Calculated properties

According to r2SCAN+D3(BJ), VTa₂O₆ (C2/m) has a calculated width of the largest electronic gap close to E_F of 1.049 eV and a calculated energy of the lowest unoccupied state relative to the highest occupied state of 1.049 eV.
According to hybrid DFT (HSE06), a phosphorus substitutional on sulfur (PS) in TlHg₂LiS₄ (I4̄2m) (1 in 16) has a calculated width of the largest electronic gap close to E_F of 1.051 eV and a calculated energy of the lowest unoccupied state relative to the highest occupied state of 0.000 eV.
According to LAK, Ga₄TeSe₃ (P6₃mc) has a calculated width of the largest electronic gap close to E_F of 1.406 eV and a calculated energy of the lowest unoccupied state relative to the highest occupied state of 1.406 eV.
At the OFR2 level, a neutral O vacancy (next to 2 Ca and 4 Sr) in Sr3CaO4 (Pm-3m) (32-atom cell) shows a calculated width of the largest electronic gap close to E_F of 2.396 eV and a calculated energy of the lowest unoccupied state relative to the highest occupied state of 0.451 eV.
At the PBE0 level, a neutral sulfur vacancy (VS) (site 2 of 2) in Cd₄SSe₃ (P3m1) (48-atom cell) shows a calculated width of the largest electronic gap close to E_F of 2.145 eV and a calculated energy of the lowest unoccupied state relative to the highest occupied state of 2.145 eV.
At the PBE0 level, Se substituting for O (next to 2 Ba and 4 Sr) in BaSr3O4 (Pm-3m) (1 in 16) shows a calculated width of the largest electronic gap close to E_F of 4.131 eV and a calculated energy of the lowest unoccupied state relative to the highest occupied state of 4.131 eV.
At the hybrid DFT (HSE06) level, neutral fluorine at an interstitial site (Fᵢ) in Cu₂BeGeTe₄ (I4̄) (40-atom cell) shows a calculated width of the largest electronic gap close to E_F of 0.640 eV and a calculated energy of the lowest unoccupied state relative to the highest occupied state of 0.000 eV.
At the HSE12s level, Pb2SnS2Se (Pm) shows a calculated width of the largest electronic gap close to E_F of 0.380 eV and a calculated energy of the lowest unoccupied state relative to the highest occupied state of 0.380 eV.
According to HISS, CaTa2O6 (C2/m) has a calculated width of the largest electronic gap close to E_F of 6.721 eV and a calculated energy of the lowest unoccupied state relative to the highest occupied state of 6.721 eV. Experimentally, CaTa2O6 (phase not stated) has a band gap of 4.0 eV.
According to hybrid DFT (HSE06), a neutral chlorine vacancy (VCl) (site 1 of 2) in BiAgLi₂Cl₆ (R3) (30-atom cell) has a calculated width of the largest electronic gap close to E_F of 1.685 eV, a calculated energy of the lowest unoccupied state relative to the highest occupied state of 1.685 eV, a M_tot per cell of 1 μB and a largest local magnetic moment (spin contribution) of 0.367 μB.
At the hybrid DFT (HSE06) level, inverse spinel Fe₂NiO₄ (Imma) shows a calculated width of the largest electronic gap close to E_F of 2.348 eV, a calculated energy of the lowest unoccupied state relative to the highest occupied state of 2.348 eV and a largest local magnetic moment (spin contribution) of 4.212 μB. In the lab, Fe2NiO4 (Fd-3m) shows an ordered moment of 4.73 μB (for Fe, octahedral site, neutron diffraction).
According to DFT (PBEsol), a neutral Se vacancy in Cd2Zn2S3Se (P2) (32-atom cell) (remark: doubtful: this method may have relaxed the cell to another structure than the given one) has a calculated width of the largest electronic gap close to E_F of 1.776 eV and a calculated energy of the lowest unoccupied state relative to the highest occupied state of 1.776 eV.
According to r2SCAN+SOC, HgZnTe2 (P1) has a calculated width of the largest electronic gap close to E_F of 0.245 eV and a calculated energy of the lowest unoccupied state relative to the highest occupied state of 0.245 eV.
According to MS0, a neutral aluminum vacancy (VAl) in AlB₄P₃As₂ (R3m) (70-atom cell) has a calculated width of the largest electronic gap close to E_F of 0.327 eV and a calculated energy of the lowest unoccupied state relative to the highest occupied state of 0.000 eV.
At the DD-RSH-CAM level, Sn substituting for Sb in ScSbO4 (I41md) (1 in 4) (remark: doubtful) shows a calculated width of the largest electronic gap close to E_F of 2.062 eV.
According to DFT (PBEsol), Zn2CdTe3 (Cmc21) has a calculated width of the largest electronic gap close to E_F of 1.036 eV and a calculated energy of the lowest unoccupied state relative to the highest occupied state of 1.036 eV.
At the HISS level, Ge4Sb2Te7 (R-3m) shows a calculated width of the largest electronic gap close to E_F of 0.644 eV and a calculated energy of the lowest unoccupied state relative to the highest occupied state of 0.644 eV.
According to HSEsol, a neutral indium vacancy (VIn) (site 4 of 4) in In₄Se₃S (P3m1) (32-atom cell) has a calculated width of the largest electronic gap close to E_F of 0.544 eV and a calculated energy of the lowest unoccupied state relative to the highest occupied state of 0.000 eV.
According to GLLB-SC, a tellurium substitutional on sulfur (TeS) in 1T-SnS₂ (1 in 18) has a calculated width of the largest electronic gap close to E_F of 1.973 eV and a calculated energy of the lowest unoccupied state relative to the highest occupied state of 1.973 eV. As measured, undoped SnS2 (hexagonal, P-3m1) has a band gap of 2.3 eV.
According to evGW0@r2SCAN, HgNa₂Br₄ (Cmmm) has a calculated width of the largest electronic gap close to E_F of 3.857 eV and a calculated energy of the lowest unoccupied state relative to the highest occupied state of 3.857 eV.
According to PBEsol+D3(BJ), As2Se3 (C2/m) has a calculated width of the largest electronic gap close to E_F of 0.551 eV and a calculated energy of the lowest unoccupied state relative to the highest occupied state of 0.551 eV. In the lab, As2Se3 (amorphous) shows an optical gap of 1.76 eV (298 K, Tauc gap).
At the PBEsol0 level, a neutral Al-on-As antisite in InAl4AsSb4 (R3m) (70-atom cell) (remark: doubtful: the k-mesh, or the interpolation on it, may be too coarse) shows a calculated width of the largest electronic gap close to E_F of 0.787 eV, a calculated energy of the lowest unoccupied state relative to the highest occupied state of 0.787 eV and a M_tot per cell of 2 μB.
According to DFT (LDA), a lanthanum substitutional on strontium (LaSr) in cubic perovskite SrSiO₃ (1 in 8) has a calculated width of the largest electronic gap close to E_F of 2.681 eV and a calculated energy of the lowest unoccupied state relative to the highest occupied state of 0.000 eV.
According to DFT (PBEsol), a two-dimensional (2D) nanosheet of YI₃ has a calculated width of the largest electronic gap close to E_F of 2.892 eV and a calculated energy of the lowest unoccupied state relative to the highest occupied state of 2.892 eV.